Calculated properties

TaN (space group P-6m2, No. 187), dissolved Ir, element-rich limits at μi = μi(pure element) or where a vacancy formation energy reaches zero, other compounds neglected; optB86b-vdW on r2SCAN geometries (remark: the same calculation in r2SCAN missed its lab check); activation energy for N-vacancy-mediated diffusion at equilibrium under Ta-rich conditions, referenced to the most stable site: 7.59 eV; N-rich equilibrium activation enthalpy of diffusion via V_N, with its most stable site as the zero of energy: 15.60 eV
thermal ALD process for HfN with HfCl4 as the first precursor and N2H4 as the second reactant on Hf- and N-co-terminated HfN(100), doses: 10 Pa for 2 s then 100 Pa for 10 s, with 5 s purges; a mean-field microkinetic model on rev-vdW-DF2 (worse than guessing on published processes) (remark: this model missed its lab check; the model lacks some of a nitride's states, so a lack of growth may be false; saturation is unsure, as dense layers rebuild the surface; no growth of HfN; that may be false, as this functional puts deposition too far uphill); net areal density of Hf atoms added per cycle at 400 °C: 0.024 atoms/nm²; net areal density of N atoms added per cycle at 400 °C: 0.032 atoms/nm²